## gas-phase dissociative electron attachment e⁻ + isoprene → CH2CHC(CH2)2 + H⁻, parent molecule: 2-methyl-1,3-butadiene
PBE0-D3(BJ)//ωB97X-D3(BJ) results
remark: not checked against measurements
thermochemical threshold energy at 0 K: 3.08 eV

## gas-phase dissociative electron attachment e⁻ + GaMe(tBu) → Ga(tBu) + CH3⁻
CCSD(T)//ωB97X-D3(BJ) results
remark: not checked against measurements
thermochemical threshold energy at 0 K: 1.38 eV

## gas-phase dissociative ionization e⁻ + ScCl3(NHMe2) → ScCl2(NHMe2) + Cl⁺ + 2 e⁻
r2SCAN-D4//ωB97X-D3(BJ) results
remark: not checked against measurements
thermochemical threshold energy at 0 K: 18.45 eV

## gas-phase ion-pair formation e⁻ + HNsBu2 → CH3CH2CH(CH3)NHC(CH3)CH2CH3⁺ + H⁻ + e⁻, parent molecule: di-sec-butylamine
ωB97M-V//ωB97X-D3(BJ) results
remark: not checked against measurements
thermochemical threshold energy at 0 K: 7.65 eV

## gas-phase ion-pair formation e⁻ + Se(vinyl)Cl → SeCl⁻ + C2H3⁺ + e⁻
ωB97M-V//ωB97X-D3(BJ) results
remark: not checked against measurements
thermochemical threshold energy at 0 K: 9.06 eV

## gas-phase ion-pair formation e⁻ + Hdmamp → dmamp⁺ (rearranged) + H⁻ + e⁻, parent molecule: 1-dimethylamino-2-methyl-2-propanol, dmamp: 1-dimethylamino-2-methyl-2-propoxyl radical
ωB97M-V//ωB97X-D3(BJ) results
remark: not checked against measurements
thermochemical threshold energy at 0 K: 8.34 eV

## the gas-phase dissociative electron attachment e⁻ + Ga(SH)3 → Ga(SH)2 + SH⁻
ωB97M-V//ωB97X-D3(BJ) results
remark: not checked against measurements
thermochemical threshold energy at 0 K: 1.18 eV

## electron-induced dipolar dissociation of gaseous SnF(NH2)2 into SnF(NH2)⁺ and NH2⁻
r2SCAN-D4//ωB97X-D3(BJ) results
remark: not checked against measurements
thermochemical threshold energy at 0 K: 9.64 eV

## the gas-phase dissociative electron attachment e⁻ + InBr3(NCMe) → InBr2(NCMe)⁻ (as loosely held pieces) + Br, NCMe: acetonitrile
r2SCAN-D4//ωB97X-D3(BJ) results
remark: not checked against measurements
thermochemical threshold energy at 0 K: 0.28 eV

## gas-phase DEA reaction PtI4 + e⁻ → PtI3⁻ + I
CCSD(T)//ωB97X-D3(BJ) results
remark: not checked against measurements
thermochemical threshold energy at 0 K: -2.98 eV

## electron-attachment-induced N2 loss from gas-phase W(CO)2(N2) giving W(CO)2⁻
CCSD(T)//ωB97X-D3(BJ) results
remark: not checked against measurements; some of this molecule's thresholds have a large triples correction
thermochemical threshold energy at 0 K: -0.46 eV

## the gas-phase ion-pair formation e⁻ + Hf(tBu)(OMe)3 → Hf(tBu)(OMe)2⁺ + OCH3⁻ + e⁻
ωB97M-V//ωB97X-D3(BJ) results
remark: not checked against measurements
thermochemical threshold energy at 0 K: 9.36 eV